First-principles data

When the ruthenium nickel palladium phosphide Ru4NiPd3P4 in P-43m is calculated with r²SCAN (remark: doubtful), the electronic density of states near the Fermi level (within about 0.4 eV) is 0.495 states/eV per atom.

When Y3CoNi2 intermetallic in P4/mmm is calculated with MACE-MPA-0 (machine-learned potential) (remark: without LO-TO splitting), the highest-frequency Γ mode without LO–TO splitting is 163 cm-1.